Computed values

## Sc9Mg3O2 (space group P-3m1)
DFT-r2SCAN results
formation energy from the elements: -0.9 eV atom⁻¹

## KCuIn₂O₄ (space group P3̄m1)
r2SCAN+U results
G: 43 GPa
E-modulus: 114 GPa

## Cu₂SbTeSe₂ (space group Imm2), (100) surface
DFT-r2SCAN results
specific surface energy: 0.1 J m-2

## Sc₂Se₃ (space group R3̄c)
DFT-r2SCAN results
mean atomic volume: 24 Å³ per atom

## Zn4Si (space group P-3m1)
DFT-r2SCAN results
net magnetization: 0.0 μ_B/atom

## CsAgAuTaTe₄ (space group Ama2)
DFT-r2SCAN results
G: 6 GPa
E-modulus: 16 GPa

## Sm5YN4 (space group R-3m)
DFT-r2SCAN results
crystallographic density D_x: 7.44 g/cm3
energy relative to competing phases: 54 meV/atom
electronic DOS g(E_F): 0.21 per eV per atom

## Ag₈Nb₉S₁₇F (space group P6₃mc)
r2SCAN+rVV10 results
crystallographic density D_x: 5.60 g/cm3
energy relative to competing phases: 30 meV/atom
cohesive energy per atom: 4.99 eV atom⁻¹